Q: What does hybrid DFT (HSE06) give for Ca3Ag2Zn2P4 (space group P-3m1) (remark: doubtful: it includes the strain energy of another functional's geometry)?
A: The E_f is -0.77 eV/atom.

Task: estimate the evGW0@r2SCAN result for MgHg3S4 (space group C2/m).
Answer: calculated minimum direct band gap 1.922 eV

Q: What does MS0 give for Hf5MoRu4 (space group P4/mmm)?
A: The E_f is -0.71 eV/atom.

Task: estimate the DFT-PBEsol result for Y3AgCd2 (space group P-3m1).
Answer: E_f -0.36 eV/atom